Computed values

Within GGA-PBEsol, the Ru2IrNi2Al5(110) surface [#99] (film 4.2 angstroms in thickness) is found to have a work function of 4.90 eV.
Within DFT-LDA, the ordered TiNiGe0.5Si0.5(010) surface [#11] (film 5.5 angstroms in thickness) is found to have a work function of 4.60 eV.